DFT (LDA) gives TiSbSe₄ (C2/m, no. 12) (remark: doubtful: it includes the strain energy of another functional's geometry) an E_f of -0.61 eV/atom.
DFT-PBEsol gives Ba8Sn3GeP8 (P1) an E_f of -0.85 eV/atom.
vdW-DF3-opt1 predicts that Ga₂SiSe (I4̄2d, no. 122) (remark: doubtful: it includes the strain energy of another functional's geometry) has an E_f of -0.24 eV/atom.
DFT-PBEsol predicts that the Ca-Au-Bi compound Ca₂Au₃Bi (P6/mmm, no. 191) has an E_f of -0.63 eV/atom.
PET-OMat-S (machine-learned potential) predicts that Ti₃Zr₃Ge₂Si (P6̄2m, no. 189) has an E_f of -0.77 eV/atom.
DFT-PBEsol gives Sr₂AuN (strontium gold nitride) (P2₁/m, no. 11) an E_f of -0.65 eV/atom.
DFT-PBEsol gives Sn₂Pb₂S₃Te (P1̄, no. 2) (remark: doubtful: it relaxed to a cell whose proportions differ from the given one's by over 8%) an E_f of -0.44 eV/atom.
DFT (LDA) predicts that ordered NiTe₀.₅Se₁.₅ (C2/m, no. 12) (remark: doubtful: it includes the strain energy of another functional's geometry) has an E_f of -0.24 eV/atom.
DFT-r2SCAN gives Au₂Cu₈Ge (gold copper germanide) (C2/m, no. 12) an E_f of 0.04 eV/atom.
TM gives Rb₂LiAlH₆ (rubidium lithium aluminum hydride) (Fm3̄m, no. 225) (remark: doubtful: it includes the strain energy of another functional's geometry) an E_f of -0.33 eV/atom.
r²SCAN+D3(BJ) predicts that SnWMoSe₆ (tin tungsten molybdenum selenide) (Cm, no. 8) has an E_f of -0.40 eV/atom.
PET-OMat-S (machine-learned potential) gives ordered W₀.₅Mo₀.₅Si (P4mm, no. 99) an E_f of -0.33 eV/atom.
DFT (LDA) gives Cu₂HfS₃ (copper hafnium sulfide) (P2₁/m, no. 11) (remark: doubtful: it includes the strain energy of another functional's geometry) an E_f of -0.99 eV/atom.
DFT-HSE06 predicts that the Au-Ag compound Au₃Ag₇ (C2/m, no. 12) (remark: doubtful: it includes the strain energy of another functional's geometry) has an E_f of -0.03 eV/atom.
DFT-HSE06 predicts that Cd₃MgSeTe₃ (Pm, no. 6) has an E_f of -0.74 eV/atom.
r²SCAN+D3(BJ) gives Nb₂AgF₁₂ (niobium silver fluoride) (P1̄, no. 2) an E_f of -2.91 eV/atom.